Ge(100)-(2×1), with one SH and one H on each dimer, and every SH on the same side of the row, surface S atom (bonded to Ge, and to In of the adsorbate; accepting an H bond from S; 0.1 Å below the adsorbate-free surface's top heavy atom) beside the adsorbed product of the step S-H* + InMe3 → S-InMe2* + CH4, coverage 0.78 per nm² by r2SCAN ΔSCF on r2SCAN+rVV10 geometries (remark: its lab check passed, but had no case like this; the product may have lower forms) -> S 2p3/2 core-level binding energy (CLBE, from the surface's pre-adsorption vacuum level, aligned to one measured peak) 165.93 eV
bare hexagonal La2O3(0001) surface, S atom (bonded to H and C, and to La of the surface) of intact adsorbed EtSH, adsorbate coverage of 0.83 per nm² by HSE06 ΔSCF on r2SCAN+rVV10 geometries (remark: its lab check passed, but had no case like this; at best metastable, as a reacted form is lower; a little less sure, as it converged slowly) -> S 2p3/2 core-level binding energy (CLBE, from the surface's pre-adsorption vacuum level, aligned to one measured peak) 168.59 eV
0.25 ML O(fcc)/Ir(111)-(2×2), S atom (in OS; bonded to O, and to O and Ir of the surface) of reacted SOCl2 (split into ClOS (on Ir and O) and Cl (on Ir)), adsorbate coverage of 0.98 per nm² by PBEsol ΔSCF on r2SCAN+rVV10 geometries (remark: other products may be lower) -> S 2p3/2 core-level binding energy (CLBE, Fermi-level reference, aligned to one measured peak) 165.28 eV
bare m-ZrO2(-111) surface, S atom (bonded to H and C, and to Zr of the surface; donating an H bond to O) of intact adsorbed BuSH, adsorbate coverage of 0.75 per nm² by HSE06 ΔSCF on r2SCAN+rVV10 geometries (remark: its lab check passed, but had no case like this; at best metastable, as a reacted form is lower) -> S 2p3/2 core-level binding energy (CLBE, from the surface's pre-adsorption vacuum level, aligned to one measured peak) 168.39 eV
zinc-blende ZnS(110), with one H2S for each top Zn, a third of them split into SH and H, surface S atom (bonded to H and Zn, and to In of the adsorbate; donating an H bond to S; 0.1 Å below the adsorbate-free surface's top heavy atom; one of 2 alike) beside the adsorbed product of the step S-H* + InMe3 → S-InMe2* + CH4, coverage 0.82 per nm² by PBEsol ΔSCF on r2SCAN+rVV10 geometries (remark: its lab check passed, but had no case like this; the surface is metastable, as it has a lower form; the product may have lower forms) -> S 2p3/2 core-level binding energy (CLBE, from the surface's pre-adsorption vacuum level, aligned to one measured peak) 167.07 eV, XPS chemical shift of S 2p3/2 from the substrate component 0.60 eV